Task: estimate the r²SCAN+SOC result for RbPbI3 [R-3c].
Answer: mean electron mass 0.18 electron masses

Q: What does PBEsol give for Cd2Zn2Se3Te [C2] (+0.5% biaxial strain in the (001) plane)?
A: The mean electron mass is 0.06 electron masses.

Task: estimate the TASK result for YZrSbO6 [P312, #149] (remark: doubtful).
Answer: mean electron mass 0.71 electron masses

Q: What does HSE06+D3(BJ) give for CH2ClI [Pna2_1, #33] (under biaxial strain of -1% in the (001) plane)?
A: The mean electron mass is 1.24 electron masses.

Q: What does HSE06 give for HfSn3S7Se [R3m, #160]?
A: The mean electron mass is 0.41 electron masses.

Q: What does PBEsol+U give for Cu2InAlO4 [P2/m, #10] (under biaxial strain of -1% in the (100) plane)?
A: The mean electron mass is 0.49 electron masses.

Task: estimate the r2SCAN result for RbNbP2O8 [C2/m] (remark: doubtful).
Answer: mean electron mass 1.37 electron masses

Q: What does PBEsol give for YSc2In2N5 [R3m] (+1.5% uniaxial strain along [0001])?
A: The mean electron mass is 0.53 electron masses.